{"formula": "tetragonal Ba₂GeO₄", "sg": "#139", "case": "(001) surface plane, 6.5 Å thick film", "xc": "hybrid DFT (HSE06)", "computed band gap [eV]": 3.06}
{"formula": "YScGa", "case": "(100)-oriented film, roughly 8 angstroms thick, using the ordered phase's crystallographic axes, outermost gallium atoms replaced by cadmium", "xc": "hybrid DFT (HSE06)", "computed band gap [eV]": 0.00}
{"formula": "SnGe2", "sg": "C2/m", "case": "(001) surface, 8.2 Å film, hydrogen-capped", "xc": "hybrid DFT (HSE06)", "computed band gap [eV]": 1.03}
{"formula": "triclinic VSe₂N₃Cl₂", "sg": "#2", "xc": "M05", "computed band gap [eV]": 2.23}
{"formula": "Ca3YHf2As6", "sg": "C2/m", "case": "(010) surface, 11.9 Å film", "xc": "HSEsol", "computed band gap [eV]": 0.00}
{"formula": "monoclinic La₄Ir₂Rh", "sg": "#12", "case": "(001) surface plane, 12.6 Å thick film", "xc": "DFT (PBEsol)", "computed band gap [eV]": 0.00}
{"formula": "monoclinic Ta₃Mo", "sg": "#12", "case": "(100) surface plane, 13.8 Å thick film", "xc": "N12", "computed band gap [eV]": 0.00}
{"formula": "orthorhombic In₅P₃S₃", "sg": "#25", "xc": "sX-LDA", "computed band gap [eV]": 1.25}
{"formula": "tetragonal YbCuSb₂", "sg": "#129", "case": "(101) surface plane, 11.7 Å thick film", "xc": "DFT (r2SCAN)", "computed band gap [eV]": 0.00}
{"formula": "TaAg4", "sg": "I4/m", "xc": "hybrid DFT (HSE06)", "computed band gap [eV]": 0.00}
{"formula": "Rb2CaSn2Se4", "sg": "C2/m", "case": "(010) surface, 8.3 Å film", "xc": "BEEF-vdW", "computed band gap [eV]": 1.17}
{"formula": "trigonal Ir₂In₃", "sg": "#164", "case": "(0001) surface plane, 22.0 Å thick film", "xc": "HISS", "computed band gap [eV]": 0.00}
{"formula": "cubic AgAl", "sg": "#227", "case": "(001) surface plane, 6.0 Å thick film", "xc": "hybrid DFT (HSE06)", "computed band gap [eV]": 0.00}
{"formula": "CrP2", "sg": "C2/m", "case": "(100) surface, 14.1 Å film", "xc": "r2SCAN+rVV10", "computed band gap [eV]": 0.00}
{"formula": "monoclinic Fe₂Pt₂Pd₅", "sg": "#12", "case": "(010) surface plane, 5.7 Å thick film", "xc": "hybrid DFT (HSE06)", "computed band gap [eV]": 0.00}
{"formula": "Hf₂RhZn", "case": "(110)-oriented film, roughly 9 Å in thickness, outermost Rh sites occupied by Au", "xc": "HSEsol", "computed band gap [eV]": 0.00}
{"formula": "Co₅Pt₆Cu", "case": "(010)-oriented film, ~11 Å thick ({110} of the parent tetragonal lattice)", "xc": "DFT (PBEsol)", "computed band gap [eV]": 0.00}
{"formula": "Ti5In", "sg": "P-62m", "case": "(10-10) surface, 4.4 Å film", "xc": "DFT (PBEsol)", "computed band gap [eV]": 0.00}
{"formula": "tetragonal MnFe₂CoNi₂", "sg": "#99", "case": "(110) surface plane, 3.5 Å thick film", "xc": "HSEsol", "computed band gap [eV]": 0.00}
{"formula": "HfPt₂Cu", "case": "(100)-oriented film, ~8 Å thick ({110} of the parent tetragonal lattice), outermost Cu replaced by Zn", "xc": "hybrid DFT (HSE06)", "computed band gap [eV]": 0.00}
{"formula": "HfZr₂Rh₃", "case": "(001)-oriented film, thickness t ≈ 15 Å (ordered-cell indices)", "xc": "HISS", "computed band gap [eV]": 0.00}
{"formula": "Mg3Y3IrPt2", "sg": "P-62m", "case": "(10-10) surface, 18.9 Å film", "xc": "HISS", "computed band gap [eV]": 0.00}
{"formula": "orthorhombic VRh₅", "sg": "#65", "case": "(010) surface plane, 11.2 Å thick film", "xc": "hybrid DFT (HSE06)", "computed band gap [eV]": 0.00}
{"formula": "monoclinic Sc₂Cr₂CSi₂", "sg": "#12", "xc": "DFT (r2SCAN)", "computed band gap [eV]": 0.00}